First-principles data

rhombohedral Al$_{3}$GaBP$_{5}$ in R3m by HSE => calculated energy gap 1.70 eV
cubic PtPdSb in F$\bar{4}$3m by mBEEF => calculated energy gap 0.00 eV